Computed values

r2SCAN run on N on O's site in amorphous InGaZnO4 of low density (5.24 g/cm³), at an O site originally bonded to Ga at 1.91 Å, Zn at 1.95 Å, In at 2.17 Å, Fermi level at the conduction band minimum, against ½N2 and ½O2 (remark: a learned potential made the glass; not checked against measurements, and a related check on crystals missed; one site in one model) finished: formation energy (charge -1) = 3.59 eV
optB88-vdW//rev-vdW-DF2 run on CHCHCHC adsorbate on Ru(0001) (remark: the same calculation in rev-vdW-DF2 missed its lab check) finished: formation energy (against CH4(g) and H2(g)) = 3.21 eV
optB88-vdW//rev-vdW-DF2 run on CHCHCHCH(CH)O adsorbed on Mo(111) (remark: the same calculation in rev-vdW-DF2 missed its lab check) finished: formation energy (against CH4(g), H2O(g) and H2(g)) = 3.65 eV
r2SCAN+rVV10//rev-vdW-DF2 run on CH₂OH surface species on a RuAl(100) slab with aluminum termination (remark: the same calculation in rev-vdW-DF2 missed its lab check) finished: formation energy (against CH4(g), H2O(g) and H2(g)) = 0.68 eV
r2SCAN+rVV10//rev-vdW-DF2 run on BHOC(CH3)(CHC(CH3)(O)) adsorbed on Co(0001) (remark: the same calculation in rev-vdW-DF2 missed its lab check) finished: formation energy (against BH3(g), H2O(g), CH4(g) and H2(g)) = 2.84 eV
HISS run on interstitial oxygen in amorphous indium zinc oxide (In:Zn = 2:1), at a site where it rests at charge 0 as a peroxide ion, with O bonded to In at 2.07 Å, In at 2.37 Å, and O bonded to Zn at 2.02 Å, In at 2.26 Å, In at 2.28 Å, Fermi level at the conduction band minimum, against ½O2 (remark: a learned potential made the glass; not checked against measurements, and a related check on crystals missed; one site in one model) finished: formation energy (charge 0) = 0.93 eV
rev-vdW-DF2 run on SiF adsorbate on W(110) (remark: this method missed its lab check) finished: formation energy (against HF(g), SiH4(g) and H2(g)) = -2.79 eV
optB88-vdW//rev-vdW-DF2 run on HCO on the Ni/Si-terminated NiSi(010) surface (b < a < c setting) (remark: the same calculation in rev-vdW-DF2 missed its lab check) finished: formation energy (against CH4(g), H2O(g) and H2(g)) = 0.66 eV
RPBE//rev-vdW-DF2 run on CH₃C(CH₂)N surface species on a Mo₃Si(110) slab with silicon termination (remark: the same calculation in rev-vdW-DF2 missed its lab check) finished: formation energy (against CH4(g), NH3(g) and H2(g)) = 3.53 eV
HSE06 (relaxed in HSE06) run on Cl-for-O substitution in amorphous In-Ga oxide with 1 In to every 2 Ga, averaged over sites, Fermi level at E_C, chemical potentials from ½Cl₂ and ½O₂ (remark: a learned potential made the glass; not checked against measurements; some of its traps are shallow in r2SCAN, and may ionise in a larger cell) finished: formation energy (charge -1) = 3.26 eV
DD-PBE0 run on Cl on O's site in amorphous In-Ga-Zn oxide (In:Ga:Zn = 1:3:2), at an O site originally bonded to Ga at 1.82 Å, Ga at 1.88 Å, Zn at 1.94 Å, Fermi level at the conduction band minimum, against ½Cl2 and ½O2 (remark: a learned potential made the glass; not checked against measurements; one site in one model; the ion has left its site, so it's more like an interstitial near a neutral vacancy) finished: formation energy (charge -1) = 2.52 eV
HISS run on O-site F dopant in amorphous InGaZnO (In/Ga/Zn = 4/2/3), ½F₂ and ½O₂ reservoirs, electron chemical potential at the CBM, O site with Ga/Zn/In bonds of 1.83/2.03/2.18 Å in the defect-free cell (remark: a learned potential made the glass; not checked against measurements; one site in one model) finished: formation energy (charge +1) = -0.82 eV, formation energy (charge -1) = 0.95 eV
HSE06 run on interstitial fluorine in amorphous indium gallium zinc oxide (In:Ga:Zn = 4:1:1), mean over 3 sites with 3 In around the defect's anion, Fermi level at the conduction band minimum, against ½F2 (remark: a learned potential made the glass; not checked against measurements) finished: formation energy (charge -1) = -2.81 eV
r2SCAN run on N vacancy near the interface of SiO₂ on Si₃N₄, 2.4 Å into a-Si₃N₄ from interface 2, 3 Si neighbors, E_F = E_VBM(a-Si₃N₄), N₂ molecule reference (remark: one site in one model; not checked against measurements) finished: formation energy (charge +1) = 3.52 eV, formation energy (charge 0) = 5.15 eV, formation energy (charge -1) = 7.27 eV
RPBE//rev-vdW-DF2 run on Cp adsorbed on Rh(111) precovered with 9.9 O per nm², cell cross-section 1.01 nm^2 (remark: the same calculation in rev-vdW-DF2 missed its lab check on clean surfaces; the search may have missed a lower arrangement of the layer) finished: formation energy (against CH4(g) and H2(g)) = 7.29 eV, change in adsorption energy from the clean surface (positive if weaker) = 1.75 eV
optB88-vdW//rev-vdW-DF2 run on CH₃CH₂CH₂ adsorbed on the N-terminated (10-11) surface of ε-TaN (remark: the same calculation in rev-vdW-DF2 missed its lab check) finished: formation energy (against CH4(g) and H2(g)) = 0.62 eV